First-principles data

Compound; Symmetry; Case; Theory; Remark; m_loc(Ru defect), sign relative to the total moment of the cell [μ_B]
Ni₂Al₃; P3̄m1, trigonal; Al-site Ru, the 1a Al site; RPBE; it's magnetic in only some functionals; 0.95